1. Al (111)/CaF2 (111) stack, lattice match 2: r²SCAN+rVV10 (remark: this method failed a lab check: work of separation) separation work 0.348 J/m^2
2. Fm-3m Rb2S(111) on I4/mmm Na2HgO2(001), fit 3: r²SCAN+rVV10 separation work 0.276 J/m^2, closest atomic contact across the interface 2.80 Å, interface dipole potential step ΔV -0.245 eV
3. LiBr (100)/La2SiO5 (10-1) junction: r²SCAN+rVV10 with HSE06 band edges valence-band edge of LiBr above that of La2SiO5 0.171 eV, conduction-band edge of LiBr above that of La2SiO5 0.0626 eV
4. Ba2OTe (001)/SiO2 (100) [P4_12_12] junction, lattice match 3: r²SCAN+rVV10 with HSE06 band edges valence-band edge of Ba2OTe above that of SiO2 2.85 eV, conduction-band edge of Ba2OTe above that of SiO2 -2.29 eV
5. Rb2S (110)/Cu3TaS4 (110) junction: r²SCAN+rVV10 with HSE06 band edges valence-band edge of Rb2S above that of Cu3TaS4 0.160 eV, conduction-band edge of Rb2S above that of Cu3TaS4 0.273 eV
6. CuAl (001)/LaPd3 (110) stack: r²SCAN+rVV10 separation work 3.44 J/m^2, closest atomic contact across the interface 2.50 Å, contact potential difference Φ(CuAl) − Φ(LaPd3) 0.239 eV
7. ZnSe (110)/CsPbCl3 (110) stack: r²SCAN+rVV10 separation work 0.392 J/m^2, closest atomic contact across the interface 2.40 Å, interface dipole potential step ΔV 0.827 eV
8. NaCl (100)/As2Te3 (001) stack, lattice match 2: r²SCAN+rVV10 separation work 0.222 J/m^2, closest atomic contact across the interface 3.10 Å, interface dipole potential step ΔV -0.139 eV
9. Mg3AlTe3Br3 (space group R3): r²SCAN+rVV10 volume 33.4 Å³/atom
10. Pd2Si in contact with AlGaAs2 (110): r2SCAN energy per unit interface area 1.01 J/m^2
11. R-3m CdCl2(0001) on F-43m GaN(111)A: r²SCAN+rVV10 separation work 0.814 J/m^2, closest atomic contact across the interface 2.09 Å, interface dipole potential step ΔV -0.743 eV
12. FeCo (110)/tetragonal GeO2 (110) stack: r²SCAN+rVV10 (remark: this method failed a lab check: work of separation) separation work 1.85 J/m^2
13. Bi (01-12)/1L SnSe: r²SCAN+rVV10 unrelaxed work of separation W_sep 0.449 J/m^2, interlayer distance 3.25 Å, work function Φ of the contact 4.04 eV, vacuum level with the sheet relative to that without it 0.108 eV
14. Si1−xGex (x = 0.90625)/Si, pseudomorphic on Si(001): HSE06 with spin–orbit coupling conduction-band edge of Si above that of Si0.09375Ge0.90625 -0.343 eV, valence-band edge of Si0.09375Ge0.90625 above that of Si 0.953 eV, calculated energy gap of Si0.09375Ge0.90625 0.513 eV, calculated energy gap of Si 1.12 eV
15. Pn-3m Cu2O(110) on I4/mmm Ba2ZrO4(001): r²SCAN+rVV10 with HSE06 band edges valence-band edge of Cu2O above that of Ba2ZrO4 1.67 eV, conduction-band edge of Cu2O above that of Ba2ZrO4 -0.985 eV
16. P63/mmc Ru(10-10) on Fm-3m BaF2(111), fit 2: r²SCAN+rVV10 (remark: this method failed a lab check: work of separation) separation work 0.743 J/m^2